Simulation summary

compound & symmetry & system & method & cell volume per atom [Å³/atom] \\
\hline
CTe₂ & No. 136 & at 0.5 GPa & PBEsol+D3(BJ) & 27.2 \\